Simulation summary

We ran r²SCAN on Mg incorporated on the Ag sublattice in LaAgCdP2 [P3m1, No. 156] (1 in 9) (remark: doubtful) and found that its ΔE_sub is -0.57 eV. We ran r²SCAN on P incorporated on the S sublattice (site 1 of 2) in Sc4SiS3 [I4/mmm, No. 139] (1 in 12) and found that its ΔE_sub is 0.85 eV. When Pd incorporated on the Ni sublattice (4-fold site) in Sr2IrNi3Sn4 [P-4m2, No. 115] (1 in 12) is calculated with GGA-PBEsol, the ΔE_sub is -0.94 eV. We ran PET-OMat-S+D3(BJ) (machine-learned potential) on Sb incorporated on the Se sublattice in GaPSe4 [P-42c, No. 112] (1 in 32) and found that its ΔE_sub is 1.23 eV. When Cd substituting for Al in Pt2CuAl [P4/mmm] (1 in 8) is calculated with HSE06, the ΔE_sub is 1.98 eV. We ran LDA on Sn incorporated on the Ga sublattice in MAX-phase Ti2GaN (1 in 8) (remark: doubtful: it includes the strain energy of another functional's geometry) and found that its ΔE_sub is 0.33 eV. We ran r2SCAN+D3(BJ) on Ag incorporated on the vanadium sublattice (4-fold site) in β-V2O5 (1 in 8) and found that its ΔE_sub is 10.83 eV. We ran vdW-DF-cx on Se incorporated on the Ag sublattice in AgNCO [P21/m, No. 11] (1 in 8) (remark: doubtful: it includes the strain energy of another functional's geometry) and found that its ΔE_sub is 1.54 eV. When Hf incorporated on the Ca sublattice in Ca3InO [Pm-3m, No. 221] (1 in 21) is calculated with r²SCAN, the ΔE_sub is 0.71 eV. We ran HSE06 on Al substituting for Ga (14-fold site) in YRuGa3 [Pm-3m] (1 in 18) and found that its ΔE_sub is 0.27 eV. When Co incorporated on the Zr sublattice (3-fold site) in hexagonal ZrO (1 in 18) is calculated with HSE06, the ΔE_sub is 5.20 eV. When Li incorporated on the Ag sublattice in NbPd9Ag2 [P4/mmm, No. 123] (1 in 4) is calculated with LDA (remark: doubtful: it includes the strain energy of another functional's geometry), the ΔE_sub is -0.89 eV.